At the r²SCAN+rVV10 level, Mn2Ga2S5 (space group P-3m1) shows a net magnetic moment μ of 0.00 μB per atom.

At the revTPSS level, tantalum molybdenum nitride (TaMoN) (space group P4/nmm) shows a ρ of 13.15 g/cm³ and a density of states at the Fermi energy of 0.24 per eV per atom.

At the r2SCAN meta-GGA level, lithium manganese oxide (Li8Mn4O11) (space group P1) shows a ρ of 3.76 g/cm³, an energy relative to the most stable decomposition products of 4 meV atom⁻¹ and a cohesive energy (E_coh) of 4.66 eV atom⁻¹.

According to r2SCAN meta-GGA, the (010) surface of La3Co2Al3 (space group Cmcm) has a work function Φ of 2.36 eV.

At the HSE06 hybrid DFT level, rubidium terbium sulfide (RbTbS2) (space group R-3m) (remark: 4f levels left out) shows a computed smallest direct band-gap energy Eg,dir of 3.87 eV and a computed Eg^SOC of 3.12 eV.

According to r²SCAN+U, Mn7Ba16GeO32 (space group C2/m) has a ρ of 6.40 g/cm³ and an energy relative to the most stable decomposition products of 42 meV atom⁻¹.

According to r2SCAN meta-GGA, the (010) Zn7CaTe8O32 surface (space group C2) has a surface energy γ of 0.66 J m-2.

According to r2SCAN meta-GGA, WNi6Zn (space group P4/mmm) has a volume of 11.3 Å³/atom.

According to r2SCAN meta-GGA, La4Pd5Cu2 intermetallic (space group P2/m) has a surface energy for the energetically favored orientation and termination of 0.95 J m-2.

At the r²SCAN+rVV10 level, Ta2V3Ru (space group P63/mmc) shows a ρ of 11.44 g/cm³, an energy relative to the most stable decomposition products of 20 meV atom⁻¹, a cohesive energy (E_coh) of 6.66 eV atom⁻¹ and a density of states at the Fermi energy of 0.87 per eV per atom.

At the r2SCAN meta-GGA level, a Co interstitial defect in scandium zirconium nitride (ScZr3N) (space group Pm-3m) shows a Co–host binding energy for a single guest atom of -0.64 eV, a relaxation volume of one Co interstitial of -0.1 Å3 and a net spin moment change of the simulation cell after inserting one cobalt atom of 0.00 μB.

According to r2SCAN meta-GGA, AgCdInS3 (space group Cc) has a volume of 24.9 Å³/atom.